First-principles data

We ran hybrid DFT (HSE06) on S incorporated on the Se sublattice (S_{Se}) in a sheet of ScAgP2Se6 (site fraction 1/18) and found that its calculated width of the largest electronic gap close to EF is 2.707 eV and its calculated HOMO-LUMO gap is 2.707 eV.
We ran DFT (PBEsol) on a neutral O vacancy (next to 5 Li and 1 Np) in Li4NpO5 (I4/m) (30-atom cell) (remark: doubtful) and found that its largest local magnetic moment (spin contribution) is 1.747 μB.
We ran r2SCAN+rVV10 on a (11-20)-oriented surface of MoRu4Co (No. 187) (d_slab = 4.0 Å) and found that its work function is 4.3 eV.
We ran DFT-LDA on Ca substituting for Mg in MgSc3Ni2 (P4/mmm) (25% Ca) and found that its average DOS within approximately ±0.4 eV of the Fermi level is 0.883 states/eV per atom.
We ran DFT (PBEsol) on Ti4C3O (No. 221) and found that its bulk modulus B is 267 GPa.
When BaPbRu2O6 (No. 156) is calculated with LAK (remark: doubtful: it includes the strain energy of another functional's geometry), the mixing energy relative to BaRuO3 and PbRuO3 in the P63mc structure is 9.079 meV/atom.
When a (11-20)-oriented surface of LaPd2Ga (No. 166) (d_slab = 8.8 Å) is calculated with DFT (PBEsol), the average DOS within approximately ±0.2 eV of the Fermi level is 0.646 states/eV per atom.
When a (001)-oriented surface of FeCo6Ni5 (No. 71) (d_slab = 10.3 Å) is calculated with DFT (PBEsol), the surface energy is 2.8 J m-2.
When a neutral N vacancy (site 1 of 3) in Y2Sc3AlN6 (C2) (48-atom cell, from the pure elements) is calculated with r2SCAN+D3(BJ), the formation enthalpy is 3.6 eV.
We ran HISS on a (110)-oriented surface of YHOSe (No. 11) (d_slab = 12.5 Å) and found that its VBM depth below vacuum is 4.5 eV.
When the (11-20) surface of Hf2S (P63/mmc) (5.0 Å film) is calculated with hybrid DFT (HSE06) (remark: doubtful: it includes the strain energy of another functional's geometry), the surface energy is 2.0 J m-2.
When a (100)-oriented surface of Mg2ZnSSe2 (No. 36) (d_slab = 18.5 Å) is calculated with HISS+SOC, the VBM depth below vacuum is 7.0 eV.